First-principles data

According to PBE0-D3(BJ)//ωB97X-D3(BJ), the gas-phase formation of TaBr4I and SiH2BrI from TaBr5 and SiH2I2 via ligand exchange (remark: not checked against measurements) has a reaction enthalpy at 298 K of 1.8 kJ/mol. According to r2SCAN+rVV10, the band of the Ge-H stretch of GeH bonded to Ge and two Si (one mode per cell) at the reacting site before the step O-H* + Hf(NMe2)4 → O-Hf(NMe2)3* + HNMe2 on Si0.5Ge0.5(100) with every dimer's Si capped by OH and its Ge by H, the OH groups on alternate sides of the row (slab model with a cell area of 1.2 nm²) (remark: one random arrangement of the alloy) has a mean length of the stretching bonds of 1.545 Å and a Cartesian force constant between the bond's two atoms (along the bond) of 14.6 eV/Å². At the binary-encounter-Bethe (BEB) theory on G0W0 levels//ωB97X-D3(BJ) level, gaseous SiMe2(NC4H8) (name: dimethyl(pyrrolidino)silicon) (remark: not checked against measurements) shows an electron-impact ionization rate coefficient (Maxwellian electrons, kT = 2 eV) of 1.1e-15 m³/s, an electron-impact ionization rate coefficient (Maxwellian electrons, kT = 3 eV) of 6.6e-15 m³/s, an electron-impact ionization rate coefficient (Maxwellian electrons, kT = 5 eV) of 3.6e-14 m³/s and an electron-impact ionization rate coefficient (Maxwellian electrons, kT = 10 eV) of 1.8e-13 m³/s. At the RPBE//rev-vdW-DF2 level, the reaction SiF2N(CH3)2* → SiFN(CH3)2* + F* on Si-terminated HfSi(210) (axes b < c < a) (remark: not checked against measurements) shows a reaction energy (each species adsorbed separately) of -0.34 eV. According to DD-PBE0 on HSE06 geometries, the C(Al)-Si(Al) complex in alpha-aluminum(III) oxide (charge -1, spin 1/2, about C1 symmetry, nucleus: C with 2 O at 1.41 to 1.43 Å and 1 Si at 1.79 Å, part of the defect and with the most spin) has an isotropic ¹³C hyperfine coupling a of 462 MHz, an axial ¹³C hyperfine coupling b (A∥ = a + 2b) of 78.1 MHz and a net spin on the atom (in its Voronoi cell) of 0.719 electrons. At the r2SCAN meta-GGA level, Ga diffusing by the vacancy mechanism in zirconium (Zr) [P63/mmc] (substituting for Zr, as a complex with a vacant Zr site) shows a magnetic moment of Ga (in the lowest state) of 0 μB, a relaxation volume (in the lowest state) of -20.9 Å³ and a shortest Ga-Zr distance (in the lowest state) of 3.04 Å. At the rev-vdW-DF2//r2SCAN+rVV10 level, the reaction 1/2 F2(g) → F(surface) on rhodium (100) surface, bare before adsorption, with 0.9 × 10¹⁴ F atoms/cm² adsorbed (in-plane supercell area: 1.15 nm2) (remark: r2SCAN+rVV10 missed its lab check) shows a mean reaction energy (from zero up to this coverage) of -2.83 eV. According to HSE06 hybrid DFT, a Hf atom (bonded to 5 O at 1.96 to 2.32 Å and 1 Zr at 3.63 Å; 2.1 Å from the defect's centre; 0.9 Å into the amorphous Hf0.5Zr0.5O2 from the interface) at an O vacancy (charge 0; 2.7 Å into the amorphous Hf0.5Zr0.5O2 from the interface) in a stack of amorphous SiO2 with an amorphous Hf0.5Zr0.5O2 overlayer (remark: one small model of the interface) has an intrinsic-atomic-orbital (IAO) charge of Hf (ground state) of 1.39 e. At the HSE06 hybrid DFT level, the Cl(C)-F(i) complex in 4H-carborundum (4H polytype, charge -1, spin 1/2, on the hexagonal site of C, about C1 symmetry, nucleus: C with 4 Si at 1.87 to 1.89 Å, 4.39 Å from the atom with the most spin) shows a principal ¹³C hyperfine value (smallest in size) of 18.5 MHz, a principal ¹³C hyperfine value (middle in size) of 18.7 MHz, a principal ¹³C hyperfine value (largest in size) of 23.4 MHz and a core-polarization part of the isotropic ¹³C hyperfine coupling of -1.19 MHz. At the HSE06 hybrid DFT level, a threefold-coordinated Ga with a dangling bond, bonded to two Sb and one O, near the interface of Al2O3 on the Ga-terminated GaSb(001) surface (0.2 Å into the GaSb from interface 1, the upper cation-terminated (001) face of GaSb against Al2O3, total charge 0, reaction: Ga• + H2O → Ga-OH + H) (remark: one path at one site in one model; the released atom ends up bonded, not free; the reactants have a lower arrangement; not checked against measurements) shows an energy of the initial state relative to the neutral dangling bond alone and H2O in the gas of 0.32 eV. At the LAK on r2SCAN geometries level, a Ga atom (bonded to 5 O; 3.98 Å from the defect) at an O vacancy (charge +2; the missing O was bonded to 1 In and 2 Ga; nearest metals Ga at 1.8 Å, In at 1.9 Å, Ga at 2.9 Å, Ga at 3.2 Å and In at 3.7 Å) in amorphous In-Ga oxide (In:Ga = 1:1) (remark: such values missed their lab check; a learned potential made the glass) shows a quadrupole coupling C_Q of ⁷¹Ga of -22.3 MHz. At the RPBE ΔSCF on r2SCAN+rVV10 geometries level, a surface Pt atom (bonded to 9 Pt, and to Cl of the adsorbate; level with the adsorbate-free surface's top heavy atom; one of 4 alike) beside the adsorbed product of the step WCl5 → WCl4* + Cl* on bare Pt(111) slab (surface concentration Γ = 0.94 nm⁻²) (remark: its lab check passed, but had no case like this; the program warned about the relaxation's electronic state; the product may have lower forms) shows a core-level Pt 4f7/2 binding energy (from the Fermi level, calibrated to one measured line) of 70.92 eV and a core-level Pt 4f7/2 binding-energy shift (relative to the substrate's own line) of -0.14 eV.